Calculated properties

At the N12 level, SrCaAl₂O₅ (space group Cm, no. 8) (remark: doubtful: it includes the strain energy of another functional's geometry) shows a mixing energy relative to Ca₂Al₂O₅ and Sr₂Al₂O₅ in the Ima2 structure of 13.78 meV per atom.